the monoclinic CdHgZn₂Te₄ (010) surface [Cm, monoclinic] (d_slab = 4.4 Å) was studied in HSE12, where its calculated band gap equals 3.27 eV.
Within HSE06, the monoclinic Hf₆N₅ (110) surface [C2/m, monoclinic] (d_slab = 4.6 Å) is found to have a calculated band gap of 0.00 eV.
Within r²SCAN, monoclinic Y₂Cu₃Al₂ [C2/m, monoclinic] is found to have a calculated band gap of 0.00 eV.
the tetragonal ScMnSi (100) surface [P4/nmm, tetragonal] (d_slab = 5.6 Å) was studied in PBEsol, where its calculated band gap equals 0.00 eV.